First-principles data

MACE-MPA-0 (machine-learned potential) run on W₃MoSi₈ (P2/m), -3.6% equibiaxial strain in (010) finished: atomic volume = 13 Å^3/atom